First-principles data

At the PBEsol level, a (100)-oriented trirutile-type magnesium ditantalate surface (7.1 Å thick) shows an electron affinity χ of 4.90 eV.

According to LDA, the (010) surface of FeB4 (iron tetraboride) (space group #58) (7.9 Å thick) has a vacuum work function of 6.00 eV.

At the PBE+D3(BJ) level, SnSSe (space group P21/m) shows an atomic volume of 24.1 Å³ per atom.

At the PBEsol level, In(Li)^{0} (next to 4 In and 4 Li) in InNiLi2 (space group #216) (periodic cell with 32 atoms) shows a density of states within about 0.4 eV of the Fermi energy of 0.418 states/eV per atom.

According to PW91, V(P)^{0} in CuAu-ordered GaP0.5As0.5 (pure-element reservoirs, 32-atom supercell) (remark: doubtful: it includes the strain energy of another functional's geometry) has a defect formation enthalpy ΔHf of 3.06 eV.

According to PET-OMAD-S (machine-learned potential), Ga(Si) in Zr2Si (dizirconium silicide) (space group #140) (1 out of 8) has a ΔE_sub of 0.97 eV.

At the SevenNet-0+D3(BJ) (machine-learned potential) level, ordered Hf0.5Ti0.5O2 (space group #119) shows an atomic volume of 12.8 Å³ per atom.

According to PET-OMAD-S (machine-learned potential), a (001)-oriented InSc2N3 surface (space group #71) (14.4 Å thick) has a surface energy γ of 2.72 J/m2.

At the GLLB-SC level, a 2D form of ordered InSe0.5S0.5 (space group #156) (3L) shows a calculated energy gap of 1.76 eV.

At the PBEsol level, a (100)-oriented film of CuNiCo (thickness ≈ 12 Å, indexed as {0001} in the underlying hexagonal cell) shows a density of states within about 0.2 eV of the Fermi energy of 1.127 states/eV per atom, a spin polarization near the Fermi level of -68.15 % and a maximum site-projected spin moment of 1.718 μB.

According to PBE, In2GaAlN4 (space group Cm) has a directional harmonic mean hole mass ⟨1/mh*⟩⁻¹ of 0.315 mₑ.

At the PBE level, a (001)-oriented NiAsSe surface (space group #198) (11.8 Å thick) shows a surface energy γ of 0.45 J/m2.

At the r2SCAN level, Si(Ge)^{0} (next to 3 Si and 1 Sn) in ordered Sn0.2Ge0.4Si0.4 (space group #8) (periodic cell with 30 atoms) shows a calculated maximum bandgap in the neighbourhood of the Fermi energy of 0.498 eV and a calculated highest occupied to lowest unoccupied eigenvalue gap of 0.498 eV.

At the PBEsol level, a (001)-oriented film of PtAs2 (platinum diarsenide) (around 11 angstroms thick, outermost arsenic swapped out for bismuth) shows a vacuum work function of 3.85 eV.

According to PBEsol, a (010)-oriented InSc2YN4 surface (space group #12) (8.2 Å thick) has a mean NN distance of 2.151 Å, a film thickness t from the outermost nuclear positions of 6.579 Å and a minimum nearest-neighbour distance of 2.039 Å.

According to HSE06, GaBP2 (space group #115) has a calculated energy gap of 1.11 eV.

According to PBEsol, a (100)-oriented FeMgF4 surface (space group #65) (13.4 Å thick) has a calculated energy gap of 0.00 eV.

At the PBE+D3(BJ) level, Ca12Si3GeO4 (space group #25) shows an atomic volume of 20.7 Å³ per atom.

At the PBEsol+D3 level, As(Al)^{0} (site 2 of 2) in Al2GaAs3 (space group #156) (pure-element reservoirs, 24-atom supercell) (remark: doubtful: it includes the strain energy of another functional's geometry) shows a defect formation enthalpy ΔHf of 2.18 eV.

At the PBEsol level, a (010)-oriented Co2WVSi2 surface (space group #26) (20.4 Å thick) shows a density of states within about 0.2 eV of the Fermi energy of 0.870 states/eV per atom.

According to MEAM (force field), a (001)-oriented Ni3Fe2Mn surface (space group #10) (18.2 Å thick) has a surface energy γ of 1.89 J/m2.

According to PBE, a (11-20)-oriented rhombohedral germanium(II) telluride surface (8.5 Å thick) has an ionisation energy of 4.70 eV.

According to r2SCAN, the (010) surface of Zn5S3SeTe (space group Imm2) (7.9 Å film) has an electron affinity χ of 3.42 eV.

At the LDA level, Sc substituting for Ca in CaHgGeSb2 (space group P-6m2) (25% Sc) shows a density of states within about 0.4 eV of the Fermi energy of 0.413 states/eV per atom.

At the rev-vdW-DF2 level, a neutral Pd interstitial in Ta2PdS6 (space group C2/m) (27-atom cell) shows a density of states within about 0.4 eV of the Fermi energy of 0.226 states/eV per atom.

According to MACE-MPA-0+D3(BJ) (machine-learned potential), V(W)^{0} (next to 6 S) in ordered WS1.5Se0.5 (space group #156) (biaxially strained by +1% in the (0001) plane, supercell of 24 atoms, pure-element chemical potentials) has a defect formation enthalpy ΔHf of 4.57 eV.

According to RPBE, KYC4 (space group C2/m) has a calculated maximum bandgap in the neighbourhood of the Fermi energy of 2.325 eV and a calculated highest occupied to lowest unoccupied eigenvalue gap of 2.325 eV.

According to PBE, a (11-20)-oriented ordered In0.5Al0.5Sb surface (space group #156) (6.8 Å thick) has a mean NN distance of 2.724 Å, a film thickness t from the outermost nuclear positions of 5.183 Å and a minimum nearest-neighbour distance of 2.662 Å.

At the WC level, a (110)-oriented IrRu surface (space group #123) (3.8 Å thick) shows a density of states within about 0.2 eV of the Fermi energy of 1.885 states/eV per atom.

According to rev-vdW-DF2, a (010)-oriented ordered In0.75Ga0.25Te surface (space group #2) (20.9 Å thick) has a vacuum work function of 4.23 eV.

According to PBE, a (100)-oriented GaHf2Si surface (space group #31) (7.4 Å thick) has a calculated energy gap of 0.00 eV.

According to PBE, a (101)-oriented theta-CuAl2 surface (5.7 Å thick) has a density of states within about 0.2 eV of the Fermi energy of 0.326 states/eV per atom.